DFT results

Pca2_1 Hf₀.₅Zr₀.₅O₂ (011) slab in vacuum (6 cation layers), polar axis c, Hf and Zr in alternate planes, with 1 × (OH⁻ added on the positive face and H⁺ added on the negative face) per 37 Å² cell
functional: r2SCAN+rVV10
remark: not checked against measurements
surface stress σ_s parallel to the 5.25 Å side of the cell (+ tensile, − compressive): -0.22 N/m
surface stress component perpendicular to the 5.25 Å axis (positive in tension): 3.97 N/m
absolute off-diagonal component of the surface stress tensor, with one axis along the 5.25 Å cell edge: 0.23 N/m

single bismuth atom on the (111) face of copper
functional: r2SCAN+rVV10
nearest-neighbor Cu distance at the lowest-energy site: 2.60 Å
adsorption height at the most stable site, measured from the clean surface's topmost atom: 2.10 Å
Bader charge in the ground-state adsorption site: 0.14 e
magnitude of the adatom's Hirshfeld magnetic moment (spin only) at the lowest-energy site: 0.00 μB
hcp-site energy referenced to the fcc site: 0.023 eV

the aqueous cleavage of the Si-N bond of Si(OH)3-NH2 (a cluster model of silicon nitride) by OH⁻, 3 further explicit waters, etchant at 1 mol/L, associative path
functional: ωB97M-V/SMD//B3LYP-D4
remark: this method missed its lab check; ωB97M-V's Si-N barriers are far below those from measured etch rates
gas-phase electronic energy component of the Gibbs free energy of activation at 25 °C: 76.9 kJ/mol
continuum solvation term of the activation Gibbs energy ΔG‡ at 25 °C: -19.9 kJ/mol
zero-point component ΔE_ZPE of the Gibbs activation energy at 25 °C: -8.2 kJ/mol
thermal enthalpy component of the free energy barrier at 25 °C: 1.3 kJ/mol
−TΔS contribution to ΔG‡ at 25 °C: -3.4 kJ/mol

amorphous HfO₂ with 6.7 OH/nm², reaction C4H7O2* + H* → nPrCOOH at a full inhibitor layer of butanoic acid (bound by nPrCOOH + OH* → C4H7O2* + H2O; 5.0 per nm²), 1.19 nm² cell
functional: transition-state theory on rev-vdW-DF2//r2SCAN+rVV10
remark: r2SCAN+rVV10 missed its lab check on layers' densities and losses; one patch of a glass that a learned potential made; the loss may only thin the layer
log10 of the net turnover frequency in s⁻¹ at 150 °C, neglecting competing reactions: -7.0
log10 of the net turnover frequency in s⁻¹ at 250 °C, neglecting competing reactions: -2.0
log10 of the net turnover frequency in s⁻¹ at 350 °C, neglecting competing reactions: 1.4
log10 of the net turnover frequency in s⁻¹ at 450 °C, neglecting competing reactions: 3.7

Mo₆AgSe₈ in #148, r2SCAN structure
functional: r²SCAN
Fermi velocity averaged over the Fermi surface: 1.64 ×10⁵ m/s

zinc-blende GaAs in F-43m, C on Ga's site, neutral, 1 unpaired electron, 1e20 defects/cm³
functional: r2SCAN + T-matrix and Boltzmann transport
remark: this method missed its lab check; leaves out scattering by the defect's spin or reorientation; the change in the bonds probably reaches beyond the atoms calculated
mean inverse phonon lifetime at 0.5 THz from defect-induced force-constant changes alone: 0.055 ns⁻¹
mean inverse phonon lifetime at 1 THz from defect-induced force-constant changes alone: 1.1 ns⁻¹
mean inverse phonon lifetime at 1.5 THz from defect-induced force-constant changes alone: 9.4 ns⁻¹
mean inverse phonon lifetime at 2 THz from defect-induced force-constant changes alone: 34 ns⁻¹
mean inverse phonon lifetime at 3 THz from defect-induced force-constant changes alone: 38 ns⁻¹
mean inverse phonon lifetime at 4 THz from defect-induced force-constant changes alone: 26 ns⁻¹

α-quartz SiO2(10-10) with 7.6 vicinal silanols per nm², surface O atom (bonded to Si, and to Hf of the adsorbate; 0.5 Å below the adsorbate-free surface's top heavy atom) beside the adsorbed product of the step O-H* + HfCl4 → O-HfCl3* + HCl, coverage 0.76 per nm²
functional: PBEsol ΔSCF on r2SCAN+rVV10 geometries
remark: its lab check passed, but had no case like this; the product may have lower forms
O 1s core-level binding energy (CLBE, from the surface's pre-adsorption vacuum level, aligned to one measured peak): 536.91 eV
E_B(O 1s) − E_B(substrate O 1s): -1.16 eV

Al(N(CH3)2)2Cl adsorbed on Al-terminated Al3Ti(110)
functional: detailed balance with unit sticking on rev-vdW-DF2
remark: this method missed its lab check on binding energies
log10 of the rate constant for desorption in s⁻¹ at 200 °C: -9.4
log10 of the rate constant for desorption in s⁻¹ at 300 °C: -4.4
log10 of the rate constant for desorption in s⁻¹ at 400 °C: -0.8

bare Pt(111) surface, one impact of a neutral 6.8 eV Xe atom, incident at 45° from the normal, on a line that passes 0.92 Å from Pt at the top and 1.05 Å from Pt at the top, slab at 0 K, depths below the host's highest atom, negative above it
functional: r2SCAN molecular dynamics
remark: one trajectory, not a mean
projectile's kinetic energy 1.3 fs into the simulation: 6.85 eV
projectile's kinetic energy 24 fs into the simulation: 6.89 eV
projectile's kinetic energy 44.4 fs into the simulation: 6.92 eV
projectile's kinetic energy 64.9 fs into the simulation: 6.83 eV
projectile's kinetic energy 85.6 fs into the simulation: 6.44 eV
projectile's kinetic energy 107.4 fs into the simulation: 4.83 eV

isolated neutral As–Lu diatomic system, lowest electronic state found, the interaction energy over the bare nuclei's repulsion
functional: scalar-relativistic r2SCAN
remark: not checked against measurements
screening function of the repulsive pair potential at 0.35 Å: 0.0846
screening function of the repulsive pair potential at 0.4 Å: 0.0653
screening function of the repulsive pair potential at 0.45 Å: 0.0514
screening function of the repulsive pair potential at 0.5 Å: 0.0411
screening function of the repulsive pair potential at 0.6 Å: 0.0264
screening function of the repulsive pair potential at 0.7 Å: 0.0169

amorphous SiOₓ (x = 1.75) containing one interstitial Al atom, charge +2, Fermi level at mid-gap, mean over cells' lowest sites
functional: HSE06 on r2SCAN geometries
remark: not checked against measurements; the glass is a bond-switching model
incorporation energy relative to an isolated Al atom: 0.70 eV

polar Pca2₁ phase of Hf₀.₅Zr₀.₅O₂ with 12.5 cat.% Lu and compensating vacancies on 3.12% of O sites, stress-free, one quasi-random Hf14Zr14Lu4O62 cell, uniform polarization reversal through the tetragonal structure
functional: r2SCAN+rVV10
remark: not checked against measurements
ferroelectric switching barrier: 27.0 meV per formula unit
E_reversed − E_initial (dopants fixed in place): 25.7 meV per formula unit
ferroelectric polarization P_s along c, half of the total reversal 2P_s: 37.4 μC/cm2

amorphous In-Ga-Zn oxide (In:Ga:Zn = 10:1:1), O atom (bonded to 3 In and 1 Zn; 2.83 Å from the defect) at an O vacancy (charge +2; the missing O was bonded to 2 In and 1 Zn; nearest metals In at 2.1 Å, Zn at 2.2 Å, In at 2.6 Å, In at 3.3 Å and In at 3.4 Å)
functional: LAK on r2SCAN geometries
remark: such values missed their lab check; a learned potential made the glass
¹⁷O quadrupole coupling constant (C_Q): 1.45 MHz

gas-phase reaction [InMe2(OAc)]2 → 2 InMe2(OAc)
functional: PBE0-D3(BJ)
remark: not checked against measurements
dissociation enthalpy ΔH at 298 K: 84.3 kJ/mol
reaction entropy ΔS_r (298 K, 1 bar): 207 J/(mol K)

gas-phase reaction Ge(mmp)2 → Ge(mmp) + mmp, mmp: 1-methoxy-2-methyl-2-propoxo
functional: a collision-limit estimate on r2SCAN-D4//PBE0-D3(BJ)
remark: not checked against measurements
upper limit of log10 k∞ (k∞ in s⁻¹) at 200 °C: -19.9
upper limit of log10 k∞ (k∞ in s⁻¹) at 300 °C: -12.7
upper limit of log10 k∞ (k∞ in s⁻¹) at 400 °C: -7.6

bare W(110) surface, reaction [C5H4N]* + HfCp2Me2 → Me* + [C5H4N]Hf(C5H5)2Me* (HfCp2Me2 = bis(cyclopentadienyl)dimethylhafnium) at a full inhibitor layer of pyridine (bound by pyridine → C5H4N* + ½ H2; 4.7 per nm²), less one molecule per cell,, 1.48 nm² cell, gas at 10 Pa
functional: transition-state theory on r2SCAN+rVV10
remark: not checked against measurements; from a constrained structure, not a true saddle; the product can fall back, so it assumes a further step that takes 1 s; with estimated vibrations
log10 of the net turnover frequency in s⁻¹ at 150 °C, neglecting competing reactions: -9.4
log10 of the net turnover frequency in s⁻¹ at 250 °C, neglecting competing reactions: -9.3
log10 of the net turnover frequency in s⁻¹ at 350 °C, neglecting competing reactions: -10.4

glassy InGaZnO₄, O atom (bonded to 1 In and 2 Ga; 2.83 Å from the defect) at an O vacancy holding two H (charge 0; as two H on metals; the missing O was bonded to 2 In and 1 Ga; nearest metals In at 2.0 Å, Ga at 2.0 Å, In at 2.9 Å, Ga at 3.6 Å and Ga at 3.9 Å)
functional: LAK on r2SCAN geometries
remark: such values missed their lab check; a learned potential made the glass; includes a lasting rearrangement of the glass
¹⁷O quadrupole coupling constant (C_Q): 6.07 MHz

gas-phase dissociation Zr(NEtMe)2⁻ → Zr(NEtMe)⁻ + NEtMe
functional: ωB97M-V//ωB97X-D3(BJ)
remark: not checked against measurements
E_diss at 0 K: 3.70 eV

an isolated pair of neutral Sc and Ba atoms, lowest electronic state found, positive if the Ba end is positive
functional: scalar-relativistic r2SCAN
dipole moment at R = 1.2 Å: 0.43 D
dipole moment at R = 1.3 Å: 0.39 D
dipole moment at R = 1.4 Å: 0.42 D
dipole moment at R = 1.5 Å: 0.56 D
dipole moment at R = 1.6 Å: 0.54 D
dipole moment at R = 1.8 Å: 0.92 D

gas-phase oxidative addition of CH₄ to PtCl₂(CO)₂ to form PtH(CH₃)Cl₂(CO)₂
functional: PBE0-D3(BJ)//ωB97X-D3(BJ)
remark: the same calculation in ωB97M-V missed its lab check on activation energies
activation enthalpy at 298 K relative to the separated reactants on the singlet surface: 214.5 kJ/mol

surface step Sc(C₂H₅)Cl₂* + H* → ScCl₂* + C₂H₆* on the Al/Sc-terminated (111) face of Al₃Sc
functional: optB88-vdW//rev-vdW-DF2
remark: the same calculation in rev-vdW-DF2 missed its lab check
activation energy relative to the separately adsorbed reactants: 1.34 eV

4H-SiC (space group P6₃mc) in which In replaces 2.78% of the C atoms (1.3×10²¹ cm⁻³), periodic array of neutral dopants, site beside 4 Si (hexagonal), at the undoped r2SCAN lattice, site symmetry 3m, no spin-orbit coupling
functional: r²SCAN
remark: not checked against measurements; another form is close in energy, and other methods may prefer it
calculated mean energy of the third-lowest minority-spin impurity band in the gap (above the valence band edge): 2.02 eV
calculated bottom of the third-lowest minority-spin impurity band in the gap (above the valence band edge): 1.65 eV
calculated top of the third-lowest minority-spin impurity band in the gap (above the valence band edge): 2.31 eV
filling of the third-lowest minority-spin impurity band in the gap: 36 %
share on In of the third-lowest minority-spin impurity band in the gap: 31 %
share on In's neighbors of the third-lowest minority-spin impurity band in the gap: 25 %

beta-silicon nitride, As dopant on a Si site (As_Si), charge -1, As relaxed off the site, like an interstitial beside a vacancy, no free-carrier scattering, 1e20 defects/cm³, averaged over directions
functional: PBEsol (partly with r2SCAN force constants) + T-matrix and Boltzmann transport
remark: the same calculation in r2SCAN missed its lab check on dopants that give free carriers; the defect's scattering is probably a little low; may not be converged in the phonon mesh; this method makes the pure crystal's conductivity far too high
lattice thermal conductivity at 300 K with defect scattering from force-constant changes only: 86.8 W/m-K

V_O defect in amorphous In-Zn oxide, In/Zn = 1/3, 153-atom sample no. 1, Fermi level at the conduction band minimum, against ½O2
functional: HSE06 (relaxed in HSE06)
remark: a learned potential made the glass; not checked against measurements
defect formation energy at the lowest-energy site, q = +2: 2.10 eV
defect formation energy at the lowest-energy site, q = 0: 2.48 eV